Q: What does r2SCAN+rVV10 give for Pt2O2SeS (Pm)?
A: The volume is 14.6 Å³/atom.

Task: estimate the MACE-MPA-0 (machine-learned potential) result for Cd1 Mg1 O4 Zn2 (Cm).
Answer: volume 13.4 Å³/atom

Q: What does PET-MAD-S 1.6 (machine-learned potential) give for Mo1 S9 W2 (Cmmm)?
A: The volume is 27.3 Å³/atom.

Q: What does PET-OMAD-S (machine-learned potential) give for B1 In1 N2 (P-4m2)?
A: The volume is 9.9 Å³/atom.